1. Ta2CrIr in P4/mmm, at 8 GPa: TASK D(E) averaged from about 0.2 eV below to about 0.2 eV above E_F 0.589 states/eV per atom, Fermi-surface average of v_F 4.279 10⁵ m/s
2. PdNiSn4 in P4/mmm, at 2 GPa: r2SCAN+rVV10 D(E) averaged from about 0.2 eV below to about 0.2 eV above E_F 0.380 states/eV per atom
3. Pt2CuAs in Fm-3m: vdW-DF D(E) averaged from about 0.2 eV below to about 0.2 eV above E_F 0.643 states/eV per atom, Fermi-surface average of v_F 4.924 10⁵ m/s
4. C1 Hf1 Nb1 Sn1 in P63mc: WC D(E) averaged from about 0.2 eV below to about 0.2 eV above E_F 0.534 states/eV per atom